According to PBEsol, Fe2Pt3Ni [C2/m] has a density of states within about 0.2 eV of the Fermi energy of 0.927 states/eV per atom, a DOS spin polarization near E_F of -48.43 % and a largest atomic spin magnetic moment of 3.018 μ_B.
At the r2SCAN level, CoRuVSi3 [R3m] shows a density of states within about 0.2 eV of the Fermi energy of 0.594 states/eV per atom.
According to HSE06, CSi3 [C2/m] has a density of states within about 0.2 eV of the Fermi energy of 0.069 states/eV per atom.
According to HSE06, Sb3Se2 [R-3m] (on the lattice of Sb3Te2) has a density of states within about 0.2 eV of the Fermi energy of 0.702 states/eV per atom.
At the LDA level, Au2Ca2PSb [P3m1] (at 4 GPa) shows a density of states within about 0.2 eV of the Fermi energy of 0.119 states/eV per atom.
According to r2SCAN, Ti2HfC2N [P3m1] has a density of states within about 0.2 eV of the Fermi energy of 0.205 states/eV per atom, an intraband plasma frequency ω_p (isotropic average) of 4.972 eV, an intraband plasma frequency ω_p (E ∥ ab) of 5.454 eV, a c-axis Drude plasma frequency of 3.828 eV, a (ρλ)_avg over directions of 14.36 10⁻¹⁶ Ω m² and an in-plane ρ_0 × λ (⊥ c) of 11.98 10⁻¹⁶ Ω m².
At the r2SCAN+SOC level, Nb5Mo [Cmmm] (-1.2% uniaxial strain along [010]) shows a density of states within about 0.2 eV of the Fermi energy of 1.217 states/eV per atom.
At the r2SCAN level, Ga4Pt2Sc [R-3m] shows a density of states within about 0.2 eV of the Fermi energy of 0.200 states/eV per atom.
At the WC level, Ga2Al2AsN3 [P3m1] shows a density of states within about 0.2 eV of the Fermi energy of 0.157 states/eV per atom.
According to rev-vdW-DF2, Ni3W [I4/mmm] has a density of states within about 0.2 eV of the Fermi energy of 0.705 states/eV per atom and a Fermi velocity averaged over the Fermi surface of 3.067 10⁵ m/s.
At the AM05 level, BaAuSi3 [I4mm] shows a density of states within about 0.2 eV of the Fermi energy of 0.244 states/eV per atom.
According to PBEsol+U+SOC, Sn2ZnY [P4/nmm] has a density of states within about 0.2 eV of the Fermi energy of 0.402 states/eV per atom.